Simulation summary

Crystal & Case & Theory & Remark & Shortest Zr–O bond [Å] & Largest bonded Zr–O distance [Å] & Length of the Zr-Cl bond to the adsorbed species [Å] \\
\hline
pristine monoclinic ZrO2(001) & surface Zr atom (bonded to 6 O, and to Cl of the adsorbate; 1.1 Å below the adsorbate-free surface's top heavy atom) beside reacted SiMe3Cl (split into C3H9Si (on O) and Cl (on Zr)), adsorbed at an areal density of 0.93/nm² & r2SCAN+rVV10 & the surface is metastable, as it has a lower form; other products may be lower & 2.00 & 2.55 & 2.90 \\